DFT results

r2SCAN meta-GGA run on Pt6Fe2V (Fmmm) finished: DOS at E_F with SOC = 0.58 per eV per atom, E_coh with spin-orbit coupling = 5.38 eV per atom
r2SCAN meta-GGA run on PtPdZr4 (P4/mcc) finished: DOS at E_F with SOC = 1.05 per eV per atom
r2SCAN meta-GGA run on RuCu2Pb2Sr2O8Cl (P4/mmm) finished: DOS at E_F with SOC = 0.015 per eV per atom
r2SCAN meta-GGA run on ZnIrTa (Cmcm) finished: DOS at E_F with SOC = 0.38 per eV per atom, E_coh with spin-orbit coupling = 5.64 eV per atom
r2SCAN meta-GGA run on Mg8IrBi2 (C2/m) finished: DOS at E_F with SOC = 0.32 per eV per atom
r2SCAN meta-GGA run on Zn4PtLa (Pmma) finished: DOS at E_F with SOC = 0.54 per eV per atom, E_coh with spin-orbit coupling = 2.98 eV per atom
r²SCAN+rVV10 run on HfAg3Te4 (P-43m) finished: DOS at E_F with SOC = 0.83 per eV per atom
r²SCAN+rVV10 run on Rb2Po5 (C2/m) finished: DOS at E_F with SOC = 0.08 per eV per atom
r2SCAN meta-GGA run on TaHf3N (Pmn21) finished: DOS at E_F with SOC = 0.59 per eV per atom, E_coh with spin-orbit coupling = 6.83 eV per atom
r2SCAN meta-GGA run on RhMo3Ta4 (Pmmm) finished: DOS at E_F with SOC = 0.57 per eV per atom
r2SCAN meta-GGA run on In4AuRh5 (P4/mmm) finished: DOS at E_F with SOC = 0.39 per eV per atom
r2SCAN meta-GGA run on Ni2CaSb2 (C2/m) finished: DOS at E_F with SOC = 0.47 per eV per atom
r2SCAN meta-GGA run on SnGa2Ba3Si (Imm2) finished: DOS at E_F with SOC = 0.33 per eV per atom
r2SCAN meta-GGA run on BiSc2Se (R3m) finished: DOS at E_F with SOC = 0.63 per eV per atom
r2SCAN meta-GGA run on InPd4Hf3 (P4/mmm) finished: DOS at E_F with SOC = 0.69 per eV per atom
r2SCAN meta-GGA run on Ir2TaSc (P4/mmm) finished: DOS at E_F with SOC = 0.68 per eV per atom, E_coh with spin-orbit coupling = 6.88 eV per atom
r2SCAN meta-GGA run on Au4Pd3Mg2 (C2/m) finished: DOS at E_F with SOC = 0.31 per eV per atom
r2SCAN meta-GGA run on Cd3NaFr4F12 (Im-3m) finished: DOS at E_F with SOC = 0.36 per eV per atom
r2SCAN meta-GGA run on HfNiON (P21/m) finished: DOS at E_F with SOC = 0.24 per eV per atom, E_coh with spin-orbit coupling = 6.04 eV per atom
r2SCAN meta-GGA run on Sn3NiLa (Cmmm) finished: DOS at E_F with SOC = 0.31 per eV per atom
r2SCAN meta-GGA run on Cu3PtY4 (Pmm2) finished: DOS at E_F with SOC = 0.69 per eV per atom, E_coh with spin-orbit coupling = 4.67 eV per atom
r2SCAN meta-GGA run on Ga4Co5W (P4/mmm) finished: DOS at E_F with SOC = 0.27 per eV per atom
r2SCAN meta-GGA run on In3Pt12Mn (P4/mmm) finished: DOS at E_F with SOC = 0.78 per eV per atom
r2SCAN meta-GGA run on Pt6NiCr (P4/mmm) finished: DOS at E_F with SOC = 1.31 per eV per atom, E_coh with spin-orbit coupling = 5.08 eV per atom